Pnma HfSi(001)/I41/amd BaCu2O2(112) / r²SCAN+rVV10 with HSE06 band edges (remark: this method failed a lab check: a barrier's change between two metals on one substrate) / electron barrier: 0.581 eV / hole barrier: 2.00 eV
Fd-3m LuIr2(100)/Pca21 ZrO2(100) / r²SCAN+rVV10 with HSE06 band edges (remark: this method failed a lab check: a barrier's change between two metals on one substrate) / electron barrier: 1.31 eV / hole barrier: 4.19 eV
P21/m Ir4Si5(001)/F-43m ZnS(110) / r²SCAN+rVV10 with HSE06 band edges (remark: this method failed a lab check: a barrier's change between two metals on one substrate) / electron barrier: 1.39 eV / hole barrier: 2.02 eV
Pbam Ti9Se2(010)/P-3m1 TiS2(0001) / r²SCAN+rVV10 with HSE06 band edges (remark: this method failed a lab check: a barrier's change between two metals on one substrate) / electron barrier: 0.215 eV / hole barrier: 0.399 eV
ML SnSe2/Cu(111) interface / r²SCAN+rVV10 with HSE06 band edges (remark: this method failed a lab check: a barrier's change between two contacts, against spectra) / electron barrier: 0.0345 eV / hole barrier: 1.40 eV
monolayer MoSSe (Se side down) on Ni(100) / r²SCAN+rVV10 with HSE06 band edges (remark: this method failed a lab check: a barrier's change between two contacts, against spectra) / electron barrier: 0.936 eV / hole barrier: 1.01 eV
R32 Ni3S2(01-12)/Cc BiScO3(010) / r²SCAN+rVV10 with HSE06 band edges (remark: this method failed a lab check: a barrier's change between two metals on one substrate) / electron barrier: 1.10 eV / hole barrier: 2.49 eV
P-6m2 TaN(10-11)/P-421m BaSe3(100), coincidence cell 4 / r²SCAN+rVV10 with HSE06 band edges (remark: this method failed a lab check: a barrier's change between two metals on one substrate) / electron barrier: 1.45 eV / hole barrier: 0.412 eV
P-6m2 NbN(10-10)/Pn-3m Cu2O(110) / r²SCAN+rVV10 with HSE06 band edges (remark: this method failed a lab check: a barrier's change between two metals on one substrate) / electron barrier: 1.11 eV / hole barrier: 0.839 eV
WGe2 contact to SiGe(110) / r²SCAN with HSE06 band edges / electron barrier: 0.727 eV / hole barrier: 0.308 eV
ML MoSSe (S side down)/Hf(10-10) interface / r²SCAN+rVV10 with HSE06 band edges (remark: the sheet didn't stay whole; this method failed a lab check: a barrier's change between two contacts, against spectra) / electron barrier: 1.21 eV / hole barrier: 0.734 eV
Ru(0001)/fluorite-structured ThO2(111) interface / r²SCAN+rVV10 with HSE06 band edges / electron barrier: 2.38 eV
Pm-3m LaSn3(100) on P63mc CdSe(10-10) / r²SCAN+rVV10 with HSE06 band edges (remark: this method failed a lab check: a barrier's change between two metals on one substrate) / electron barrier: -0.158 eV / hole barrier: 1.61 eV
Pa-3 CoS2(100)/I41/amd In2S3(001) / r²SCAN+rVV10 with HSE06 band edges (remark: this method failed a lab check: a barrier's change between two metals on one substrate) / electron barrier: 0.210 eV / hole barrier: 1.72 eV
Fm-3m Pb(100)/Ibam SiS2(010) / r²SCAN+rVV10 with HSE06 band edges (remark: this method failed a lab check: a barrier's change between two metals on one substrate) / electron barrier: 0.828 eV / hole barrier: 3.05 eV
P63/mmc Ti(0001)/Fm-3m SrTe(100) / r²SCAN+rVV10 with HSE06 band edges (remark: this method failed a lab check: a barrier's change between two metals on one substrate) / electron barrier: 0.280 eV / hole barrier: 1.92 eV
Fm-3m Ag(111)/P-3m1 BaMg2As2(0001) / r²SCAN+rVV10 with HSE06 band edges (remark: this method failed a lab check: a barrier's change between two metals on one substrate) / electron barrier: 0.590 eV / hole barrier: 0.983 eV
P63/mmc Cr2AlC(0001) on F-43m ZnS(111)A / r²SCAN+rVV10 with HSE06 band edges (remark: this method failed a lab check: a barrier's change between two metals on one substrate) / electron barrier: 0.763 eV / hole barrier: 2.64 eV
Fm-3m Al(111)/R-3c NdAlO3(10-11) / r²SCAN+rVV10 with HSE06 band edges (remark: this method failed a lab check: a barrier's change between two metals on one substrate; 4f levels left out) / electron barrier: 1.35 eV / hole barrier: 4.33 eV
Fm-3m Ag(110)/I4/mmm La2O2Te(103) / r²SCAN+rVV10 with HSE06 band edges (remark: this method failed a lab check: a barrier's change between two metals on one substrate) / electron barrier: 1.18 eV / hole barrier: 1.43 eV
P-6m2 MoC(11-20)/R-3 MgPSe3(0001) / r²SCAN+rVV10 with HSE06 band edges (remark: this method failed a lab check: a barrier's change between two metals on one substrate) / electron barrier: 1.57 eV / hole barrier: 1.43 eV
I4/mmm TiAl3(001)/F-43m CdSe(100) / r²SCAN+rVV10 with HSE06 band edges (remark: this method failed a lab check: a barrier's change between two metals on one substrate) / electron barrier: -0.484 eV / hole barrier: 1.87 eV
P63/mmc Tb(10-10)/P-1 HfZrO4(001) [baddeleyite (001)], coincidence cell 2 / r²SCAN+rVV10 with HSE06 band edges (remark: this method failed a lab check: a barrier's change between two metals on one substrate; 4f levels left out) / electron barrier: 0.753 eV / hole barrier: 4.62 eV
Fm-3m Al(110)/Fd-3m CoAl2O4(110) / r²SCAN+rVV10 with HSE06 band edges (remark: this method failed a lab check: a barrier's change between two metals on one substrate) / electron barrier: 2.65 eV / hole barrier: 2.44 eV
P-6m2 MoC(10-11)/P6/mmm Li3N(10-10) / r²SCAN+rVV10 with HSE06 band edges (remark: this method failed a lab check: a barrier's change between two metals on one substrate) / electron barrier: -0.268 eV / hole barrier: 2.27 eV
Fm-3m Al(110) on I4/mmm Pr2O2Te(103) / r²SCAN+rVV10 with HSE06 band edges (remark: this method failed a lab check: a barrier's change between two metals on one substrate; 4f levels left out) / electron barrier: 0.612 eV / hole barrier: 1.64 eV
CaSi on InGaP2(110) / r²SCAN with HSE06 band edges (remark: this method failed a lab check: a barrier's change between two contacts on one III–V crystal; this method failed a lab check: a barrier's change between two nitrides or other such compounds on Si or Ge) / electron barrier: 0.483 eV / hole barrier: 1.25 eV
P6/mmm NbB2(10-11)/F-43m InSb(110) / r²SCAN+rVV10 with HSE06 band edges (remark: this method failed a lab check: a barrier's change between two metals on one substrate) / electron barrier: -0.284 eV / hole barrier: 0.373 eV
Be contact to Ga2AsP(110) / r²SCAN with HSE06 band edges (remark: this method failed a lab check: a barrier's change between two contacts on one III–V crystal; this method failed a lab check: a barrier's change between two nitrides or other such compounds on Si or Ge) / electron barrier: 1.01 eV / hole barrier: 0.796 eV
Pm-3m CoAl(110)/I-42d CuAlTe2(103), coincidence cell 4 / r²SCAN+rVV10 with HSE06 band edges (remark: this method failed a lab check: a barrier's change between two metals on one substrate) / electron barrier: 1.60 eV / hole barrier: 0.514 eV
Pm-3m LaZn(111)/I41/amd CaCrO4(110) / r²SCAN+rVV10 with HSE06 band edges (remark: this method failed a lab check: a barrier's change between two metals on one substrate) / electron barrier: 0.187 eV / hole barrier: 3.37 eV
P4/nmm TaMoN(001) on P2/c ScNbO4(010) / r²SCAN+rVV10 with HSE06 band edges (remark: this method failed a lab check: a barrier's change between two metals on one substrate) / electron barrier: 0.869 eV / hole barrier: 4.27 eV